Relaxed structures from a DFT study of an O vacancy near the interface of Al2O3 on In-terminated InAs(001)

They can include metastable forms and reference structures, such as a clean host or a free molecule. Learned potentials proposed many of the starting structures, and made any amorphous part.

A periodic cell (Al62As40H2In48O103), relaxed in r2SCAN:
255
Lattice="12.2171 0 0 0 12.2171 0 -0.1269 -0.2775 28.9809" pbc="T T T"
In 3.234 5.412 0.043
O 8.296 8.094 0.013
In 6.295 8.541 0.2
In 2.66 0.294 0.354
In 6.139 2.988 0.54
In 9.056 6.179 0.575
In 11.927 9.178 0.558
In 9.071 11.924 0.602
As 1.325 4.157 1.432
As 4.438 7.313 1.592
As 1.49 10.651 1.806
As 10.669 1.34 1.885
As 4.432 1.506 1.89
As 7.31 10.488 1.861
As 7.588 4.566 2.035
As 10.687 7.475 2.11
In 0.103 5.803 3.238
In 3.046 8.983 3.177
In 2.842 3.012 3.322
In 9.152 2.955 3.373
In 5.925 6.023 3.407
In 8.992 9.073 3.351
In -0.01 12.088 3.441
In 5.942 12.094 3.378
As 7.564 1.39 4.841
As 1.538 7.447 4.775
As 1.472 1.426 4.939
As 10.72 4.431 4.882
As 4.424 4.45 4.901
As 7.513 7.522 4.903
As 4.465 10.494 4.862
As 10.603 10.541 4.879
In 9.098 5.959 6.33
In 12.156 8.942 6.313
In 6.015 2.903 6.364
In 6.027 9.038 6.434
In 2.982 12.048 6.394
In 9.072 12.072 6.397
In 12.137 2.894 6.466
In 2.98 6.002 6.455
As 4.527 1.347 7.923
As 7.568 4.431 7.88
As 10.621 7.446 7.901
As 1.435 10.504 7.875
As 10.585 1.368 7.955
As 1.453 4.432 7.966
As 4.552 7.486 7.977
As 7.559 10.557 7.966
In 2.989 2.872 9.44
In 9.049 2.91 9.45
In 9.088 8.969 9.434
In 3.021 9.063 9.419
In 12.124 12.015 9.414
In 6.07 5.913 9.481
In 12.088 5.898 9.48
In 6.044 12.081 9.512
As 1.507 7.454 10.843
As 1.428 1.339 10.955
As 7.565 1.415 11.042
As 4.544 4.337 10.99
As 7.595 7.438 11.017
As 10.629 10.49 10.956
As 4.496 10.567 11.034
As 10.568 4.359 11.06
In 2.982 5.93 12.383
In 0.038 8.96 12.373
In 2.964 -0.086 12.549
In 12.104 2.776 12.543
In 6.022 8.961 12.509
In 9.114 12.039 12.467
In 6.019 2.866 12.645
In 9.115 5.949 12.616
As 1.437 4.416 13.934
As 10.844 7.454 13.928
As 7.511 10.596 13.949
As 4.408 7.442 13.954
As 1.437 10.518 13.987
As 10.68 1.167 14.164
As 4.464 1.334 14.219
As 7.484 4.476 14.2
In 9.214 9.092 15.196
In 8.792 2.511 15.343
In 3.167 3.25 15.468
In 0.041 5.908 15.553
In 2.953 9.085 15.555
In 5.768 5.927 15.673
H 8.277 7.633 15.703
In 12.023 11.625 15.724
In 5.896 11.814 15.715
O 7.223 1.258 15.993
O 4.771 10.011 16.154
O 11.013 9.86 16.282
O 4.015 4.935 16.522
O 11.039 5.072 16.89
O 1.424 6.689 17.015
O 6.42 7.454 16.987
O 1.216 0.031 17.211
O 3.806 7.641 17.21
Al 5.206 8.686 17.245
O 2.277 2.633 17.262
O 8.338 9.711 17.322
O 8.972 2.598 17.394
O 1.766 9.579 17.491
Al 3.056 6.044 17.58
Al 7.996 7.957 17.644
O 9.799 7.669 17.655
Al 7.286 1.297 17.756
O 11.44 1.674 17.777
O 8.23 5.303 17.755
Al 9.88 5.904 17.797
O 6.05 0.006 17.941
Al 0.904 1.635 17.907
Al 10.755 9.165 17.876
Al 1.351 8.038 18.172
Al 1.884 11.108 18.377
O 8.664 0.406 18.467
Al 8.274 3.749 18.512
O 5.772 9.547 18.627
Al 8.673 10.895 18.559
Al 9.981 1.692 18.713
O 6.778 2.774 18.667
O 10.439 10.634 18.819
Al 2.885 3.13 18.851
O 3.47 11.421 18.874
O 2.614 4.871 18.983
O 12.02 8.451 18.958
Al 5.139 11.156 18.986
O 5.535 5.125 19.36
O 2.404 7.337 19.4
O 7.623 7.603 19.409
O 1.584 2.131 19.568
O 9.976 5.825 19.559
O 4.261 2.49 19.752
O 9.221 3.024 19.845
Al 5.731 3.496 19.867
O 0.799 11.517 19.859
Al 6.365 6.46 19.981
O 8.061 10.174 20.002
Al 11.209 11.499 20.15
O 10.636 0.924 20.311
Al 6.585 9.129 20.251
O 0.197 6.188 20.4
O 5.281 7.788 20.408
O 11.571 3.388 20.535
Al 1.935 5.734 20.459
Al 11.115 5.029 20.609
Al 11.655 7.845 20.62
Al 3.57 7.887 20.607
O 5.556 10.707 20.772
Al 9.028 6.609 20.873
Al 0.901 2.817 21.045
O 9.909 8.13 21.035
O 2.991 9.406 21.244
Al 4.272 1.493 21.308
Al 1.541 -0.053 21.389
Al 10.139 2.398 21.358
O 7.439 6.013 21.354
O 3.302 0.003 21.509
Al 8.949 9.731 21.486
O 10.625 10.533 21.534
O 5.979 1.037 21.551
O 6.222 3.496 21.574
O 1.696 4.29 21.597
O 3.079 6.52 21.61
Al 4.118 10.62 21.927
O 10.07 5.463 21.971
O 0.343 8.297 22.008
O 7.375 8.795 21.994
O 0.832 1.407 22.09
O 8.791 1.687 22.288
Al 6.634 11.792 22.281
O 3.633 2.657 22.41
O 8.294 11.161 22.414
Al 1.704 9.37 22.539
O 0.863 10.957 22.452
Al 7.144 2.295 22.646
Al 4.933 3.598 22.944
O 10.985 3.027 22.989
Al 7.019 5.416 22.956
O 5.226 5.318 23.057
Al 3.936 6.553 23.148
Al 11.448 10.811 23.096
O 4.823 8.034 23.203
O 5.358 11.013 23.189
Al 1.593 4.605 23.393
Al 8.997 0.251 23.465
O 10.87 0.257 23.492
O 7.988 4.052 23.469
O 0.233 5.668 23.454
Al 6.515 8.317 23.474
Al 12.099 1.725 23.642
Al 10.71 5.037 23.614
O 3.017 10.408 23.582
O 7.184 0.674 23.782
Al 0.089 7.514 23.818
O 1.904 8.206 23.84
O 5.95 2.733 24.039
O 7.202 6.77 24.136
O 2.898 5.533 24.214
O 11.574 9.428 24.171
O 1.078 3.173 24.251
O 10.553 6.813 24.259
Al 4.209 11.386 24.43
O 6.564 9.243 25.022
O 8.953 11.452 25.008
O 4.328 0.756 25.052
Al 2.719 9.191 25.102
O 0.67 0.951 25.221
Al 8.247 3.769 25.18
Al 6.331 1.419 25.263
O 9.958 4.332 25.26
Al 7.477 10.642 25.594
O 0.413 7.613 25.69
O 3.675 7.789 25.83
O 4.196 10.255 25.79
O 8.033 2.15 25.871
Al 1.24 2.549 25.882
Al 3.483 5.926 25.923
Al 12.034 9.358 25.907
Al 7.298 6.56 25.956
Al 10.471 7.019 25.987
O 1.483 10.207 25.998
O 7.099 4.779 26.133
O 6.388 11.907 26.199
Al 5.213 8.648 26.271
O 11.431 11.008 26.388
Al 0.731 11.845 26.407
O 8.799 7.205 26.499
Al 3.982 1.567 26.584
O 5.505 2.441 26.619
Al 9.752 11.23 26.601
O 2.695 2.627 26.74
Al 5.387 4.268 26.705
Al 10.778 4.15 26.845
O 0.006 3.149 26.949
O 10.734 8.564 26.872
O 11.38 5.803 27.016
O 6.072 7.283 26.956
O 8.401 10.079 26.979
O 2.201 5.721 27.142
Al 5.043 11.191 27.118
Al 0.724 6.701 27.195
Al 8.628 1.83 27.547
O 3.947 0.166 27.715
O 9.561 0.338 27.683
Al 9.152 8.681 27.77
O 5.437 9.657 27.795
O 9.893 3.016 27.879
O 0.957 0.453 27.976
H 9.131 5.186 28.015
O 4.974 4.259 28.463
O 0.889 7.754 28.517
In 11.786 2.046 28.745
O 7.466 1.477 28.78
O 10.055 9.906 28.909

A periodic cell (Al62As40H2In48O103, charge +2), relaxed in r2SCAN:
255
Lattice="12.2171 0 0 0 12.2171 0 -0.1269 -0.2775 28.9809" pbc="T T T"
In 6.265 8.841 0.33
In 8.846 6.152 0.443
In 2.536 12.182 0.445
In 6.114 2.518 0.496
In 2.372 6.162 0.489
In 9.149 11.904 0.576
In 11.727 8.932 0.728
As 1.085 4.205 1.614
As 4.389 7.462 1.622
As 7.341 4.474 1.766
As 10.678 1.343 1.894
As 4.229 1.38 1.884
As 1.284 10.464 1.895
As 7.323 10.61 1.928
As 10.369 7.337 2.22
In 8.987 2.948 3.241
In 2.745 3.025 3.337
In 5.822 5.951 3.335
In 2.954 8.963 3.323
In 12.039 5.761 3.432
In 8.864 9.064 3.467
In 5.793 12.082 3.457
In 12.108 12.062 3.508
As 7.462 1.402 4.806
As 1.389 7.412 4.817
As 1.402 1.407 4.944
As 10.465 4.323 4.941
As 4.338 4.442 4.884
As 7.354 7.456 4.892
As 4.362 10.481 4.942
As 10.493 10.539 4.93
In 5.932 2.899 6.372
In 8.943 5.94 6.382
In 12.053 8.941 6.372
In 8.957 12.09 6.417
In 12.017 2.84 6.473
In 2.871 5.975 6.469
In 5.92 8.977 6.478
In 2.884 12.059 6.462
As 4.453 1.357 7.934
As 1.34 4.4 7.943
As 7.446 4.413 7.921
As 10.509 7.426 7.901
As 1.345 10.496 7.904
As 10.486 1.341 7.983
As 4.438 7.445 8.002
As 7.461 10.536 7.951
In 2.902 2.881 9.443
In 9.001 8.969 9.44
In 2.938 9.053 9.444
In 12.04 12.004 9.45
In 8.976 2.916 9.473
In 5.968 5.9 9.528
In 12.003 5.889 9.473
In 5.967 12.071 9.513
As 1.419 7.438 10.839
As 1.363 1.341 10.948
As 7.492 1.405 11.03
As 4.442 4.332 11.014
As 7.524 7.432 11.017
As 10.553 10.463 10.961
As 4.428 10.562 11.028
As 10.504 4.367 11.063
In 2.881 5.929 12.405
In -0.022 8.953 12.387
In 9.048 12.035 12.448
In 2.912 -0.072 12.54
In 12.057 2.791 12.538
In 5.956 8.958 12.504
In 5.959 2.863 12.634
In 9.081 5.98 12.623
As 4.325 7.458 13.943
As 7.482 10.568 13.928
As 1.384 4.396 13.972
As 10.824 7.442 13.967
As 1.369 10.554 13.96
As 10.626 1.172 14.116
As 4.449 1.309 14.203
As 7.437 4.495 14.162
In 9.243 9.154 15.204
In 8.759 2.535 15.283
In 3.182 3.236 15.44
In 2.915 9.15 15.515
In 0.027 5.895 15.616
In 5.741 5.958 15.618
H 8.327 7.676 15.748
In 11.992 11.704 15.718
In 5.918 11.805 15.696
O 7.222 1.273 15.957
O 4.736 10.028 16.15
O 11.026 9.912 16.296
O 4.035 4.921 16.482
O 6.399 7.499 16.898
O 11.037 5.133 17
O 1.274 0.046 17.136
O 1.44 6.646 17.063
Al 5.16 8.686 17.227
O 2.36 2.646 17.271
O 9.016 2.628 17.327
O 3.772 7.631 17.259
O 8.253 9.808 17.258
Al 7.981 8.043 17.55
O 1.764 9.566 17.455
Al 3.087 6.001 17.553
Al 7.315 1.319 17.718
O 11.513 1.675 17.677
O 9.801 7.765 17.686
O 6.093 0.012 17.912
Al 0.979 1.637 17.87
O 8.262 5.365 17.876
Al 9.89 6.006 17.885
Al 10.863 9.172 17.886
Al 1.456 8.02 18.191
Al 1.902 11.111 18.306
O 8.719 0.435 18.413
Al 8.332 3.755 18.476
Al 8.7 10.921 18.52
Al 10.051 1.708 18.613
O 6.808 2.816 18.6
O 5.673 9.529 18.646
O 10.457 10.613 18.828
O 3.478 11.432 18.803
Al 2.948 3.153 18.864
Al 5.139 11.181 18.919
O 2.654 4.889 18.995
O 12.102 8.439 18.98
O 5.542 5.22 19.325
O 7.56 7.752 19.292
O 1.651 2.112 19.546
O 2.444 7.352 19.495
O 10.084 5.953 19.638
O 9.325 3.032 19.772
Al 5.835 3.606 19.836
O 0.836 11.529 19.782
O 4.32 2.653 19.858
Al 6.46 6.516 19.91
O 8.065 10.253 19.991
Al 11.258 11.495 20.129
O 10.75 0.943 20.223
Al 6.617 9.141 20.186
O 11.659 3.417 20.454
Al 2.038 5.75 20.5
O 0.295 6.194 20.516
Al 11.203 5.045 20.597
O 5.365 7.789 20.579
Al 11.747 7.864 20.649
Al 3.642 7.897 20.651
O 5.602 10.807 20.718
Al 0.952 2.81 21.002
Al 9.182 6.613 21.033
O 9.991 8.168 21.121
O 3.102 9.441 21.234
Al 1.601 -0.008 21.297
O 3.365 0.178 21.308
Al 4.402 1.628 21.349
Al 10.252 2.39 21.253
O 7.559 6.053 21.254
O 6.119 1.124 21.424
O 6.677 3.62 21.386
Al 8.953 9.782 21.47
O 10.586 10.607 21.543
O 1.829 4.225 21.587
O 3.158 6.552 21.722
Al 4.103 10.81 21.82
O 7.426 8.806 21.946
O 10.175 5.411 22.032
O 0.445 8.345 22.041
Al 6.604 11.761 22.049
O 0.912 1.425 22.078
O 8.924 1.649 22.181
O 0.817 10.991 22.303
Al 7.285 2.289 22.407
O 8.238 11.227 22.425
Al 1.822 9.498 22.555
O 3.967 2.571 22.694
Al 7.067 5.065 22.655
O 11.127 3.036 22.902
O 5.34 5.178 22.968
Al 11.475 10.84 23.069
O 5.374 11.144 23.117
Al 4.086 6.401 23.215
O 2.968 10.744 23.295
Al 8.992 0.319 23.408
Al 1.702 4.521 23.364
Al 6.72 8.086 23.388
O 10.906 0.279 23.531
O 0.447 5.699 23.515
Al -0.052 1.714 23.619
O 7.764 3.699 23.567
Al 10.923 4.988 23.618
Al 4.54 3.786 23.707
O 4.951 7.841 23.732
O 7.101 1.028 23.774
Al 0.217 7.585 23.765
O 7.425 6.512 23.889
O 2.035 8.32 23.86
O 3.224 5.047 24.136
O 11.644 9.468 24.191
O 1.135 3.14 24.267
O 10.755 6.842 24.259
Al 4.166 11.346 24.343
O 6.765 9.134 24.849
O 8.876 11.576 24.947
O 5.369 3.09 25.098
O 10.109 4.174 25.126
O 4.358 0.611 25.229
Al 8.335 3.639 25.225
O 0.733 0.96 25.267
Al 6.303 1.317 25.379
Al 2.386 8.9 25.501
O 4.166 10.059 25.54
Al 7.512 10.557 25.511
Al 7.33 6.345 25.725
Al 5.177 8.446 25.66
O 0.78 7.871 25.836
Al 1.357 2.54 25.892
Al 10.333 6.974 25.929
Al 11.971 9.41 25.947
O 7.906 2.077 26.051
O 5.689 6.804 26.186
O 3.527 7.824 26.246
O 1.453 10.288 26.151
O 6.366 11.743 26.164
O 7.619 4.763 26.263
O 8.673 7.328 26.329
O 11.382 11.032 26.399
Al 9.718 11.374 26.491
Al 0.689 11.88 26.465
O 2.974 2.562 26.591
Al 4.658 3.432 26.675
Al 10.901 4.114 26.741
O 11.475 5.794 26.738
Al 3.859 1.064 26.842
Al 4.012 6.242 26.836
O 10.777 8.434 26.877
O 8.509 10.124 26.892
Al 5.024 10.819 26.948
O 0.186 3.194 27.001
Al 0.75 6.68 27.144
O 2.285 5.82 27.307
O 5.311 1.947 27.406
O 5.629 9.288 27.427
Al 8.703 1.832 27.633
O 4.636 4.825 27.6
O 9.698 0.381 27.676
Al 9.092 8.663 27.691
O 9.985 3.035 27.807
O 3.812 11.796 27.763
O 1.065 0.529 27.98
H 9.646 5.4 28.076
In 11.827 2.111 28.798
O 0.733 7.317 28.778
O 7.962 7.754 28.785
O 7.709 1.292 28.963
O 9.968 9.742 28.958

A periodic cell (Al62As40H2In48O103, charge +1, net moment 1 μB), relaxed in r2SCAN:
255
Lattice="12.2171 0 0 0 12.2171 0 -0.1269 -0.2775 28.9809" pbc="T T T"
In 3.303 5.46 0.012
In 2.653 0.295 0.281
In 6.268 8.864 0.505
In 8.943 6.217 0.59
In 11.941 9.076 0.635
In 9.349 11.784 0.78
In 6.072 3.291 0.996
As 1.4 4.255 1.457
As 4.441 7.373 1.628
As 1.474 10.677 1.787
As 4.426 1.49 1.884
As 10.749 1.453 1.866
As 7.391 10.655 2.025
As 10.592 7.469 2.156
As 7.664 4.743 2.335
In 2.99 9.013 3.216
In 0.074 5.847 3.287
In 2.852 3.025 3.352
In 5.901 -0.03 3.527
In 9.196 2.926 3.492
In 9.007 9.083 3.5
In 0.004 12.137 3.453
In 5.864 6.172 3.57
As 1.502 7.49 4.815
As 7.557 1.439 4.94
As 4.393 4.487 4.943
As 10.737 4.459 4.945
As 4.435 10.511 4.899
As 10.624 10.61 4.922
As 1.478 1.458 4.965
As 7.497 7.603 5.04
In 5.995 2.968 6.438
In 9.098 5.981 6.398
In 12.149 8.991 6.373
In 2.976 12.084 6.443
In 12.159 2.926 6.524
In 2.943 6.039 6.499
In 5.998 9.123 6.541
In 9.083 12.106 6.47
As 7.56 4.472 7.933
As 10.616 7.488 7.939
As 1.433 10.544 7.916
As 4.519 1.383 7.96
As 10.599 1.407 7.999
As 1.452 4.468 8.019
As 4.53 7.513 8.013
As 7.562 10.614 8.034
In 2.989 2.905 9.484
In 9.052 2.945 9.486
In 12.074 5.934 9.517
In 6.056 5.951 9.525
In 9.082 8.999 9.479
In 3.012 9.096 9.456
In 12.13 12.051 9.459
In 6.037 -0.085 9.563
As 1.496 7.487 10.866
As 1.435 1.37 10.984
As 4.546 4.365 11.025
As 7.591 7.464 11.045
As 10.628 10.522 10.979
As 7.567 1.458 11.072
As 10.565 4.392 11.088
As 4.494 10.596 11.055
In 2.963 5.951 12.393
In 0.036 8.998 12.393
In 6.012 8.981 12.518
In 9.12 12.079 12.478
In 2.974 -0.054 12.568
In 12.101 2.801 12.554
In 9.114 5.979 12.639
In 6.025 2.898 12.675
As 1.441 4.423 13.941
As 10.857 7.472 13.937
As 7.52 10.613 13.932
As 4.391 7.463 13.953
As 1.425 10.572 13.99
As 10.687 1.197 14.172
As 4.49 1.34 14.235
As 7.493 4.504 14.219
In 9.247 9.141 15.171
In 8.817 2.549 15.347
In 3.165 3.236 15.458
In 0.043 5.905 15.549
In 2.951 9.13 15.518
In 5.741 5.924 15.645
H 8.291 7.684 15.705
In 12.027 11.679 15.743
In 5.939 11.816 15.707
O 7.263 1.273 15.995
O 4.771 10.021 16.149
O 11.042 9.883 16.27
O 4.017 4.909 16.518
O 10.984 5.08 16.839
O 1.424 6.645 17.029
O 6.414 7.448 16.951
O 1.272 0.029 17.204
O 3.797 7.617 17.216
Al 5.188 8.668 17.211
O 2.287 2.634 17.267
O 8.306 9.768 17.264
O 9.05 2.608 17.396
O 1.799 9.568 17.484
Al 3.065 6.014 17.573
O 9.802 7.705 17.633
Al 7.997 8.014 17.555
Al 7.336 1.289 17.751
O 11.497 1.647 17.77
O 8.229 5.312 17.827
Al 9.872 5.939 17.779
O 6.114 -0.016 17.936
Al 0.957 1.614 17.935
Al 10.813 9.158 17.851
Al 1.396 8.018 18.152
Al 1.927 11.098 18.359
O 8.718 0.413 18.468
Al 8.351 3.739 18.523
Al 8.696 10.9 18.53
O 5.743 9.508 18.612
Al 10.041 1.685 18.702
O 6.861 2.765 18.668
Al 2.927 3.123 18.833
O 10.46 10.614 18.794
O 12.057 8.425 18.933
Al 5.173 11.134 18.946
O 3.509 11.434 18.861
O 2.634 4.853 19.001
O 5.505 5.115 19.301
O 7.62 7.656 19.316
O 2.423 7.316 19.401
O 10.06 5.845 19.532
O 1.661 2.116 19.608
O 4.335 2.454 19.656
Al 5.768 3.497 19.799
Al 6.42 6.443 19.821
O 0.832 11.507 19.833
O 9.322 3.041 19.853
O 8.073 10.178 19.972
Al 11.241 11.478 20.116
Al 6.619 9.087 20.191
O 10.701 0.91 20.294
O 0.24 6.163 20.411
O 5.33 7.73 20.421
Al 1.97 5.728 20.466
O 11.676 3.362 20.575
Al 11.166 4.987 20.566
Al 11.675 7.811 20.586
Al 3.617 7.86 20.564
O 5.592 10.688 20.74
Al 9.097 6.571 20.858
O 9.928 8.111 21.002
Al 1.02 2.826 21.109
Al 4.313 1.424 21.174
O 7.499 5.924 21.174
O 3.033 9.369 21.219
Al 1.553 -0.05 21.368
Al 10.214 2.364 21.354
Al 8.976 9.693 21.436
O 3.32 -0.03 21.454
O 6.023 0.996 21.471
O 6.3 3.485 21.51
O 10.632 10.522 21.49
O 3.109 6.531 21.616
O 1.761 4.331 21.671
O 10.14 5.448 21.947
O 7.4 8.728 21.931
Al 4.131 10.609 21.87
O 0.313 8.31 21.987
O 0.87 1.396 22.124
O 8.847 1.609 22.236
Al 6.653 11.712 22.188
O 3.658 2.592 22.262
O 0.857 10.943 22.404
O 8.31 11.074 22.413
Al 1.701 9.358 22.462
Al 7.192 2.213 22.558
Al 7.042 5.22 22.714
Al 4.956 3.489 22.849
O 11.017 3.019 23.01
O 5.249 5.205 22.959
Al 11.445 10.795 23.049
Al 4.045 6.473 23.083
O 5.382 10.951 23.137
O 8.054 3.935 23.34
O 4.85 7.961 23.343
Al 9.009 0.19 23.433
Al 6.577 8.186 23.39
O 10.876 0.227 23.483
Al 1.665 4.676 23.458
O 2.992 10.446 23.531
Al 12.101 1.714 23.647
Al 10.781 5.064 23.591
O 0.296 5.722 23.553
O 7.197 0.607 23.692
O 1.832 8.289 23.83
O 5.982 2.658 23.941
O 7.261 6.589 23.91
Al 0.068 7.589 23.863
O 1.2 3.196 24.237
O 10.542 6.831 24.243
O 11.491 9.461 24.182
O 3.05 5.595 24.307
Al 4.226 11.377 24.349
O 4.318 0.744 24.941
Al 8.353 3.674 25.027
O 6.605 9.071 24.982
O 8.916 11.431 25.008
Al 6.317 1.309 25.131
Al 2.529 9.361 25.079
O 10.01 4.338 25.197
O 0.544 1.044 25.266
Al 7.463 10.528 25.517
Al 7.107 6.36 25.693
O 0.442 7.744 25.734
O 4.192 10.269 25.703
O 8.122 2.088 25.763
Al 1.317 2.589 25.87
Al 3.506 6.343 25.898
Al 10.236 6.956 25.949
Al 11.87 9.4 25.933
O 3.356 8.069 25.969
Al 5.084 8.582 26.027
O 1.321 10.354 25.97
O 7.173 4.611 26.053
O 5.382 6.74 26.101
O 6.361 11.793 26.093
O 8.52 7.107 26.4
Al 0.562 11.924 26.433
Al 4.012 1.44 26.535
O 5.555 2.225 26.514
O 11.261 11.052 26.538
Al 9.566 11.318 26.666
O 2.756 2.518 26.754
Al 10.892 4.159 26.755
O 10.54 8.498 26.784
O 11.332 5.853 26.936
O 0.216 3.37 26.953
O 8.316 10.06 26.981
O 2.342 5.785 27.089
Al 0.721 6.71 27.142
Al 5.073 11.038 27.062
Al 6.241 3.634 27.244
Al 8.656 1.981 27.494
O 5.498 9.414 27.618
O 4.005 0.035 27.685
O 10.105 2.926 27.739
O 9.098 0.32 27.831
Al 9.028 8.662 27.758
O 0.913 0.516 27.975
H 9.143 5.111 28.108
O 7.338 2.76 28.351
O 5.073 4.295 28.403
O 0.842 7.608 28.579
In 12.02 2.249 28.792
O 7.953 7.777 28.88
O 10.029 9.771 28.928
